crystal	space group	theory	c13 [GPa]	c33 [GPa]	c44 [GPa]	Hill-averaged Poisson ratio	longitudinal acoustic velocity (polycrystalline average) [km s⁻¹]	speed of sound (shear waves, polycrystal) [km s⁻¹]
AlGa4N5	I4/m	PBEsol	172.7	373.3	230.8	0.220	8.201	4.912
ZnSc2O	R3m	PBEsol	58.79	190.8	27.41	0.380	5.424	2.389